DFT results

| compound | case | method | remark | nuclear quadrupole coupling constant C_Q of ¹⁷O [MHz] |
|---|---|---|---|---|
| a-In–Ga–Zn–O with cation ratio In:Ga:Zn = 3:2:1 | O atom (bonded to 2 In and 1 Ga; 1.54 Å from the defect) at interstitial H (charge -1; as a hydroxyl; nearest metals Ga at 2.4 Å, Ga at 2.5 Å, Zn at 2.5 Å, In at 2.7 Å and In at 2.7 Å) | HSE06 on r2SCAN geometries | such values missed their lab check; a learned potential made the glass; it may ionize in a larger cell; metals trap two of the electrons, and in HSE06 such forms are almost never as stable as charge +1 | 4.19 |